compound  symmetry  case  experiment  method  remark  result
Hf3ZrS5Te3  No. 6  neutral missing Te atom (v(Te)) (next to 1 Hf and 2 Zr), 24-atom cell, from the pure elements  -  vdW-DF2  doubtful: it includes the strain energy of another functional's geometry  defect formation energy 2.05 eV
Y2Pt6P (0001)  No. 166  5.7 Å film  -  hybrid DFT (HSE06)  doubtful  density of states within about 0.2 eV of the Fermi level 0.265 states/eV per atom
Pd2Ni6N (111)  No. 225  12.7 Å film  -  DFT (r2SCAN)  -  surface energy 1.91 J/m2
GdOCl  P4/nmm  (100) surface, 9.7 Å film  -  hybrid DFT (HSE06)  -  electron affinity 1.32 eV
La3NbO7  No. 20  W dopant on a Nb site (W(Nb)), 1 in 4  undoped La3NbO7 (phase not stated): band gap = 3.9 eV (powder)  GAM  -  computed widest gap near the Fermi level 2.614 eV; computed gap between filled and empty levels 0.115 eV
Sn2BiSbTe5  Cm  (010) surface, 6.2 Å film  -  DFT (r2SCAN)  -  computed smallest direct gap 1.071 eV
Pb2CdO2I2  -  F dopant on an O site (F(O)) in a sheet, 1 in 10  -  hybrid DFT (HSE06)  -  computed widest gap near the Fermi level 3.382 eV; computed gap between filled and empty levels 0.000 eV
Ba2SrSTeSe  No. 6  -  -  SevenNet-0 (machine-learned potential)  -  energy of formation -1.99 eV/atom
Cs2HgF6  Fm-3m  (110) surface, 6.4 Å film  -  r²SCAN+SOC  -  electron affinity 7.39 eV
Y2Cu3InGa4  No. 21  Zn dopant on a Ga site (Zn(Ga)) (site 1 of 3), 1 in 12  -  DFT (r2SCAN)  -  density of states within about 0.4 eV of the Fermi level 0.363 states/eV per atom
normal spinel Mg2SnO4  Fd-3m  -  -  rigid-ion Morse (force field)  -  volume 11.6 Å³/atom
IrGe4  No. 152  -  -  DFT-LDA  -  density of states within about 0.4 eV of the Fermi level 0.241 states/eV per atom